Simulation summary

Task: estimate the harmonic transition-state theory on RPBE//rev-vdW-DF2 result for the surface reaction Ru(CH3)F4(ads) + H(ads) → RuF4(ads) + CH4(ads) on Ru(0001).
Answer: log10 of the forward rate constant in s⁻¹ (200 °C, per site at unit coverages) -1.2, log10 of the forward rate constant in s⁻¹ (300 °C, per site at unit coverages) 1.4, log10 of the forward rate constant in s⁻¹ (400 °C, per site at unit coverages) 3.3 and log10 of the backward rate constant in s⁻¹ (300 °C, per site at unit coverages) -3.5

Task: estimate the harmonic transition-state theory on rev-vdW-DF2 result for SiH2CH3* → CH3* + SiH2* on Mo(110) (remark: this method missed its lab check on barriers).
Answer: log10 of the forward rate constant in s⁻¹ (200 °C) 1.2, log10 of the forward rate constant in s⁻¹ (300 °C) 3.1, log10 of the forward rate constant in s⁻¹ (400 °C) 4.4 and log10 of the backward rate constant in s⁻¹ (300 °C, per site at unit coverages) 2.7

Task: estimate the harmonic transition-state theory on rev-vdW-DF2 result for the surface reaction CH2CHCH2O(ads) + O(ads) → CH2CHCHO(ads) + OH(ads) on Cu(111) (remark: this method missed its lab check on barriers).
Answer: log10 of the forward rate constant in s⁻¹ (200 °C, per site at unit coverages) 6.3, log10 of the forward rate constant in s⁻¹ (300 °C, per site at unit coverages) 7.4, log10 of the forward rate constant in s⁻¹ (400 °C, per site at unit coverages) 8.2 and log10 of the backward rate constant in s⁻¹ (300 °C, per site at unit coverages) 3.3

Q: What does harmonic transition-state theory on optB88-vdW//rev-vdW-DF2 give for the reaction Ti(C6H6)* → Ti(cyclo[CCHCHCHCHCH])* + H* on Si-terminated C49-TiSi2(021) (axes a < c < b) (remark: the same calculation in rev-vdW-DF2 missed its lab check on barriers)?
A: The log10 of the forward rate constant in s⁻¹ (200 °C) is -7.8, the log10 of the forward rate constant in s⁻¹ (300 °C) is -4.2, the log10 of the forward rate constant in s⁻¹ (400 °C) is -1.7 and the log10 of the backward rate constant in s⁻¹ (300 °C, per site at unit coverages) is -0.9.

Task: estimate the harmonic transition-state theory on RPBE//rev-vdW-DF2 result for CH3CHCH2* → CH3CHCH* + H* on the Si-terminated TaSi2(10-12) surface.
Answer: log10 of the forward rate constant in s⁻¹ (200 °C) 6.4, log10 of the forward rate constant in s⁻¹ (300 °C) 7.6, log10 of the forward rate constant in s⁻¹ (400 °C) 8.5, log10 of the backward rate constant in s⁻¹ (300 °C, per site at unit coverages) 5.3 and log10 of the reaction probability per collision from the gas (300 °C) -9.4

Q: What does harmonic transition-state theory on r2SCAN+rVV10//rev-vdW-DF2 give for the reaction IrCp(CO)* → Ir(CO)* + (Cp)* on Ir(111) (remark: the same calculation in rev-vdW-DF2 missed its lab check on barriers)?
A: The log10 of the forward rate constant in s⁻¹ (200 °C) is 7.1, the log10 of the forward rate constant in s⁻¹ (300 °C) is 7.9, the log10 of the forward rate constant in s⁻¹ (400 °C) is 8.4 and the log10 of the backward rate constant in s⁻¹ (300 °C, per site at unit coverages) is 9.0.

Q: What does harmonic transition-state theory on rev-vdW-DF2 give for the reaction Rh(acac)3* + H* → Rh(acac)2* + Hacac* on Rh(211) (Hacac: acetylacetone (enol), acac: acetylacetonate) (remark: this method missed its lab check on barriers; the saddle is only one stage's, and another may be higher; DFT didn't follow the whole path)?
A: The log10 of the forward rate constant in s⁻¹ (200 °C, per site at unit coverages) is -2.1, the log10 of the forward rate constant in s⁻¹ (300 °C, per site at unit coverages) is 0.5, the log10 of the forward rate constant in s⁻¹ (400 °C, per site at unit coverages) is 2.4 and the log10 of the backward rate constant in s⁻¹ (300 °C, per site at unit coverages) is -18.2.